Simulation summary

When WO2(O2)(OH)⁻ (aq) (roughly trigonal bipyramidal, singlet, ligand bound by 2 O; ligand, in any protonation state: peroxide) is calculated with B3LYP-D4/C-PCM with 12 explicit outer waters, the mean bond length from W to the ligand's O is 1.971 Å, the mean bond length from W to oxo is 1.757 Å, the mean bond length from W to hydroxide is 1.893 Å, the number of hydrogen bonds donated to the outer waters is 1 and the number of hydrogen bonds accepted from the outer waters is 6.